Computed values

interstitial F in amorphous In-Zn oxide (In:Zn = 2:1), mean over 4 sites with 2 In around the defect's anion, Fermi level at the conduction band minimum, against ½F2 by HSE (remark: a learned potential made the glass; not checked against measurements) -> formation energy (charge -1) -2.82 eV
CH3CHI adsorbed on Rh(111) precovered with 1.9 (MeCp) per nm², 1.57 nm² cell by RPBE//rev-vdW-DF2 (remark: the same calculation in rev-vdW-DF2 missed its lab check on clean surfaces; an adsorbed state may be short-lived) -> formation energy (against CH4(g), HI(g) and H2(g)) 2.86 eV